Simulation summary

compound  system  method  remark  result
N3≡Ga• + NH2 near the polar-face Si3N4/GaN interface  in the GaN, 0.6 Å away from interface 1 with Si3N4, gallium face (0001)  HISS  one site in one model; the site was built around H, so may be tight; a lower structure may be missing; the passivant also bonds to other atoms; its depth differs with its charge; not checked against measurements  binding energy of NH2 at the defect relative to a free NH2 radical (positive if bound), same charge 0 before and after 4.73 eV; binding energy of NH2 (positive for bound) referenced to the free NH2 radical, EF at the valence-band maximum of GaN 1.61 eV; binding energy (positive if bound) relative to a free NH2 radical, Fermi level at mid-gap of GaN 3.63 eV
Ga dangling bond (backed by three N) with added NH2 near the interface of Al2SiO5 on GaN(0001)  in the GaN, 0.8 Å away from interface 1 with Al2SiO5, gallium face (0001)  HISS  one site in one model; the site was built around H, so may be tight; a lower structure may be missing; the passivant also bonds to other atoms; not checked against measurements  binding energy of NH2 (positive for bound) referenced to the free NH2 radical, EF at the valence-band maximum of GaN 1.77 eV